Calculated properties

Compound	Space group	Case	Method	Remark	Result
Mo3P5TaW	#156	neutral Mo vacancy (VMo) (site 1 of 3), calculated in a cell of 30 atoms	LDA	-	mean radial shift ⟨Δr⟩ of the defect's first neighbours (negative if inward) -0.086 Å; greatest distance moved by any host atom 0.090 Å
NbSSe7W3	#156	neutral W-on-Se antisite defect (WSe) (site 7 of 7), vs. pure elements, 36 atoms/cell	PET-MAD-S 1.6 (machine-learned potential)	doubtful: it includes the strain energy of another functional's geometry	formation enthalpy 4.74 eV